[RPBE ΔSCF on r²SCAN+rVV10 geometries] clean (0001) surface of cobalt, surface Co atom (bonded to 9 Co, and to C of the adsorbate; 0.1 Å above the adsorbate-free surface's top heavy atom) beside intact adsorbed Pt(MeCp)Me3, adsorbate coverage of 1.19 per nm² (remark: its lab check passed, but had no case like this; at best metastable, as a reacted form is lower; about the mean of a spin-split line): XPS chemical shift of Co 2p3/2 from the substrate component = -0.13 eV